Computed values

compound & space group & case & theory & remark & result \\
\hline
scandium aluminum nitride ScAl$_{7}$N$_{8}$ & Cm & substitutional Re impurity at the Al site (Re$_{\mathrm{Al}}$), an ordered alloy, on the 2a site with 4 N neighbours at a mean 1.91 Å & r2SCAN & - & nearest-neighbor Re-N distance (charge state +4) 1.81 angstrom; off-center displacement of Re (charge state +4) 0.06 angstrom; nearest-neighbor Re-N distance (charge state +3) 1.87 angstrom; off-center displacement of Re (charge state +3) 0.11 angstrom; nearest-neighbor Re-N distance (charge state +2) 1.90 angstrom; off-center displacement of Re (charge state +2) 0.24 angstrom \\
amorphous indium gallium oxide with an atomic In:Ga ratio of 1:5 & - & O atom (bonded to 3 In; 3.71 Å from the defect) at interstitial H (charge -1; as H on metal; nearest metals Ga at 1.6 Å, Ga at 2.3 Å, Ga at 2.4 Å, Ga at 2.9 Å and In at 3.2 Å) & HSE06 on r²SCAN geometries & such values missed their lab check; a learned potential made the glass; usually not the lowest form at this charge & C_Q(¹⁷O) 4.35 MHz \\
the gas-phase dissociative ionization e⁻ + ScCl3(SMe2) → ScCl2(SMe2) + Cl⁺ + 2 e⁻ & - & - & CCSD(T)//ωB97X-D3(BJ) & not checked against measurements & E$_{th}$ (thermochemical, 0 K) 18.43 eV \\
freestanding (100)-oriented antipolar Pbca ZrO$_{2}$ thin film with a thickness of 6 cation layers & - & indexed on a 10.1 × 5.3 × 5.1 Å cell, at -3% biaxial strain, bare & r²SCAN+rVV10 & not checked against measurements; it may have no barrier to the lower form; only metastable & E$_{surf}$ (mean of both faces, relative to the equally strained crystal) 2.17 J/m²; ΔE vs. unstrained bulk m-phase (P21/c) 667.8 meV per cation; E − E$_{min}$ (E$_{min}$: lowest energy found for this film) 143 meV per cation; absolute difference in E$_{vac}$ between the top and bottom surfaces 0.03 eV \\
sapphire (Al$_{2}$O$_{3}$) & - & Ga–C complex (Ga$_{\mathrm{Al}}$–C$_{\mathrm{Al}}$), charge +3, spin 1, about C1 symmetry, nucleus: Al with 6 O at 1.83 to 2.00 Å, 3.26 Å from the atom with the most spin & PBEsol on HSE06 geometries & the sign means little, as η is near 1 & ²⁷Al nuclear quadrupole coupling constant (NQCC) -3.78 MHz \\
4H-SiC & P63mc & Si on C's site next to Si on C's site, 4H polytype, charge +1, spin 1/2, on the hexagonal site of C and the hexagonal site of C, about Cs symmetry, nucleus: C with 4 Si at 1.81 to 1.92 Å, 3.21 Å from the atom with the most spin & r²SCAN on HSE06 geometries & - & spin-up minus spin-down electron count in the atom's Voronoi cell 0.022 electrons \\
slab model of the monoclinic ZrO$_{2}$ (001) surface (P21/c, free-standing, 6 cation layers) & - & 2×1 cell, bare, doped with 2 Nd for Zr and 1 O vacancy per 54 Å² cell, dopants in the outermost cation layer & one-shot HSE06 on r²SCAN+rVV10 orbitals and geometries & not checked against measurements; includes a lasting rearrangement of the host & E$_{sol}$, Nd from hexagonal Nd$_{2}$O$_{3}$, monoclinic ZrO$_{2}$ given off -0.348 eV per Nd \\
dissociation of adsorbed Mo(CH$_{2}$CHCH$_{2}$)$_{4}$ into adsorbed Mo(CH$_{2}$CHCH$_{2}$)$_{3}$(CH$_{2}$CHCH) and H on NH-precovered Mo(110) (9.1 NH per nm²) & - & 1.75 nm² cell & rev-vdW-DF2 & the layer has a lower arrangement that the search missed; the layer rearranges into a higher form than its reference, and a lower one may exist; a lower path may have been missed & C-H bond length in the transition state (breaking bond) 1.54 angstrom; magnitude of the imaginary vibrational wavenumber at the saddle point, slab kept rigid 1195 cm^-1; Q$_{ads}$^TS (Bader, net) -1.99 e; change in forward activation energy on including zero-point energy -0.18 eV \\
hafnium zirconium oxide HfZrO$_{4}$ & Pc & vacancy–Ta complex (V$_{\mathrm{O}}$–Ta$_{\mathrm{Hf}}$), polar orthorhombic phase, Hf and Zr in alternate (001) planes, charge 0, spin 1/2, on the O site with 2 Hf and 2 Zr at a mean 2.19 Å, about C1 symmetry, nucleus: Hf with 7 O at 2.04 to 2.25 Å, 3.51 Å from the atom with the most spin & PBEsol on HSE06 geometries & - & spin-up minus spin-down electron count in the atom's Voronoi cell 0.004 electrons \\
isolated Al adatom on W(110) with a 0.5 ML (2×1) overlayer of O occupying threefold hollow sites & - & including any reaction with the surface & r²SCAN+rVV10 & this method missed its lab check; it reacts with the surface, and a lower structure may well be missing & binding energy relative to the free atom (positive = bound) 3.35 eV \\
amorphous gallium zinc oxide with an atomic Ga:Zn ratio of 1:5 & - & Zn atom (bonded to 5 O; 3.20 Å from the defect) at interstitial H (charge -1; as H on metal; nearest metals Zn at 1.6 Å, Zn at 1.8 Å, Zn at 3.0 Å, Zn at 3.0 Å and Zn at 3.2 Å) & LAK on r²SCAN geometries & such values missed their lab check; a learned potential made the glass; usually not the lowest form at this charge & C_Q(⁶⁷Zn) -10.2 MHz \\
amorphous phase of In-Ga-Zn-O with 5:1:6 cation stoichiometry & - & Zn atom (bonded to 4 O; 3.40 Å from the defect) at interstitial H (charge +1; as a hydroxyl; nearest metals In at 2.4 Å, Zn at 2.5 Å, In at 2.6 Å, In at 2.7 Å and In at 3.0 Å) & r2SCAN & such values missed their lab check; a learned potential made the glass & C_Q(⁶⁷Zn) 28.3 MHz; asymmetry η$_{Q}$ of the quadrupole coupling tensor 0.32 \\
amorphous InGaZnO$_{4}$ quenched at 3 K/ps & - & In atom (neighbours O at 2.08, 2.12, 2.13, 2.15, 2.22 and 2.25 Å; nearest metal Ga at 2.93 Å; 6.33 Å from the defect) at an O vacancy holding one H (charge 0; as H on metal; the missing O was bonded to 1 In and 2 Ga; nearest metals Ga at 1.8 Å, Ga at 2.2 Å, In at 2.4 Å, In at 3.2 Å and In at 3.7 Å) & LAK on r²SCAN geometries & a learned potential made the glass; it may ionize in a larger cell; this form is never the stable one in HSE06 & s-projected atomic spin population (PAW sphere) 0.004 electrons; spin-up minus spin-down p occupancy of the atom's PAW sphere 0.001 electrons; spin-up minus spin-down d occupation in the atom's PAW sphere 0.000 electrons \\
Ru & P6$_{3}$/mmc & ordered P-for-Ru substitution (1 per 16 Ru sites), neutral Ru15P cell of symmetry Pm, in tension along [0001], other stresses relaxed & r2SCAN & run without spin, though a magnetic state lies lower at the highest stress; the cell distorts with no load, and only one orientation of that was followed & E$_{strain}$ at tensile strain ε = 10.6% 163.9 meV atom⁻¹; E$_{strain}$ at tensile strain ε = 11.2% 178.8 meV atom⁻¹; E$_{strain}$ at tensile strain ε = 12.5% 207.8 meV atom⁻¹ \\
niobium nitride NbN & Fm$\bar{3}$m & in shear on (001) along [100], other stresses relaxed & PBEsol & the same calculation in r2SCAN missed its lab check; in r2SCAN the structure is unstable, or nearly so, even before it's strained; earlier instabilities weren't tested & ideal shear strength (ISS) taken as the first peak in true stress 8.02 GPa \\
isolated Al adatom on Ti(0001) under 3% biaxial compressive strain & - & - & PBEsol & not checked against measurements; the search for paths was incomplete; probably depends on the cell's size; the program warned about an electronic state; the clean slab's structure differs between functionals & ΔE$_{hop}$, easy direction 0.029 eV \\